DFT results

clean (110)-oriented tungsten surface, one impact of a neutral 25 eV Kr atom, impact along the surface normal, target point offset 0.1 Å from the highest W, initial lateral distances 0.10 Å to top W and 1.48 Å to subsurface W (2.1 Å deep), substrate temperature 0 K, depths referenced to the highest host atom, positive inward by r²SCAN molecular dynamics (remark: one trajectory, not a mean) -> E_kin,proj(t = 61.9 fs) 5.27 eV, E_kin,proj(t = 79.8 fs) 6.07 eV, E_kin,proj(t = 97.1 fs) 6.25 eV, E_kin,proj(t = 114.2 fs) 6.26 eV
SrZrO3 perovskite with 2 H_i and 1 V_Sr per 8 f.u., configuration: lowest-energy found, stress: none, space group: Pm by r²SCAN+rVV10 (remark: not checked against measurements) -> O contribution to the valence band maximum 0.96, relative contribution of Zr orbitals to the CB edge 0.84, relative contribution of Sr orbitals to the CB edge 0.10, relative contribution of O orbitals to the CB edge 0.06
tetragonal RuO2 (P42/mnm), point defect F(i), minimum-energy position, for HF decomposing to dissolved F and free H2 by RPBE on rescaled r²SCAN geometries (remark: not checked against measurements; run without spin, though r2SCAN would give the crystal moments) -> solution energy without ZPE correction 4.94 eV, solution energy including r2SCAN zero-point energy 4.90 eV
In-Ga-O in the amorphous phase (In:Ga at. ratio 2:1), Ga atom (neighbours O at 1.87, 1.88, 1.89 and 1.89 Å; nearest metal In at 2.90 Å; 2.15 Å from the defect) at an O vacancy (charge +2; the missing O was bonded to 1 In and 2 Ga; nearest metals Ga at 2.1 Å, Ga at 2.2 Å, In at 2.3 Å, Ga at 3.2 Å and In at 3.5 Å) by r2SCAN meta-GGA (remark: not checked against measurements; a learned potential made the glass; without the cell's charged background, about 0.2 eV higher per unit of positive charge; with the core hole its sign may differ) -> Ga 1s BE shift (initial state only) vs. mean Ga BE of the defect-free film 0.26 eV, initial-state Ga 1s core-level binding energy shift relative to the same atom in the defect-free structure 0.63 eV